rhombohedral BiOF [#166], applied [1-100]–[0001] shear of +1.5%
functional: r2SCANh
calculated Eg: 4.2 eV
experimental value: unstrained BiOF (P4/nmm): band gap = 3.4 eV

tetragonal Na2AlH5 [#123], (110) biaxial strain, ε = +3.6%
functional: DFT-PBEsol
calculated Eg: 1.6 eV

Hf3SnSe7Te [P3m1], +1.6% biaxial strain in the (0001) plane
functional: DFT (LDA)
remark: doubtful: the average over energy may be far from the value at the Fermi level itself, and can even change the other way
N(E) within ~0.4 eV of EF: 0.166 states/eV per atom

orthorhombic TaAu3 [#59]
functional: DFT-PBEsol
enthalpy of formation: -0.1 eV atom⁻¹